r²SCAN predicts that a CuK5Sb2(10-10) slab (No. 166) (d_slab = 5.1 Å) has an ionization potential of 1.83 eV.
HISS predicts that a nanosheet of TeSe2 (No. 166) (3-layer) has an ionization potential of 5.94 eV.
HSE gives a nanosheet of Sn2CdS3 (No. 44) (layer count 1) an ionization potential of 4.84 eV.
LAK predicts that an ordered Ga0.2Al0.8P0.8As0.2(0 1 0) slab (No. 8) (d_slab = 3.9 Å) has an ionization potential of 6.20 eV.
HSE predicts that a LiCl(1 0 0) slab (No. 136) (d_slab = 13.1 Å) has an ionization potential of 8.49 eV.
optB88-vdW gives a CaRb2Cl2I2(1 0 0) slab (No. 139) (d_slab = 8.0 Å) an ionization potential of 5.17 eV.
HSEsol predicts that a nanosheet of kaolinite (H4Al2Si2O9) (layer count 1) (remark: doubtful) has an ionization potential of 9.59 eV.
DFT-LDA predicts that the (001) surface of Li2O (P42/mnm) (18.4 Å film) has an ionization potential of 5.23 eV.